Q: What does DFT (PBEsol) give for Ag4Sn2BiSb (space group F222)?
A: The density of states within about 0.2 eV of the Fermi level is 0.458 states/eV per atom.